At the HISS + transition-state theory with a kT/h prefactor level, a Si dangling bond bonded to two C atoms and one N atom near the interface between nitrided SiO2 and 4H-SiC(11-20) (0.6 Å into the 4H-SiC from interface 1, total charge 0, reaction: Si-H + NH3 → Si-NH2 + H2) (remark: one path at one site in one model; a lower spin state wasn't relaxed; not checked against measurements) shows a log10 of the zero-point-corrected forward rate per second (at 125 °C) of -38.0, a log10 of the zero-point-corrected forward rate per second (at 400 °C) of -17.0, a log10 of the zero-point-corrected reverse rate per second (at 125 °C) of -48.2 and a log10 of the zero-point-corrected reverse rate per second (at 400 °C) of -23.0.
At the r²SCAN+rVV10 level, a pseudomorphic W film on TiN(111), with the next N layer fully replaced by O (3-ML overlayer) (remark: an idealized termination) shows a work function of 4.72 eV, a shortest distance from the first layer to substrate O of 2.08 Å, a Bader charge per atom of the first layer of 0.36 e, a magnitude of the top layer's Hirshfeld spin moment per atom of 0.00 μB and a top layer's d-band centre relative to the Fermi level of 0.07 eV.